DFT results

We ran r²SCANh on ordered Hg0.8Zn0.2Se0.2Te0.8 (I-4m2, tetragonal) and found that its calculated energy gap is 0.27 eV.
We ran HSE on Au4B (R-3m, rhombohedral) (-2.4% biaxial strain in the (0001) plane) and found that its calculated energy gap is 0.00 eV.
We ran LDA (VWN) on TaRu2In (Fm-3m, cubic) (+6.75% shear strain between [110] and [001]) and found that its calculated energy gap is 0.00 eV.
When AuCu2Li (I-4m2, tetragonal) is calculated with N12-SX, the calculated energy gap is 0.00 eV.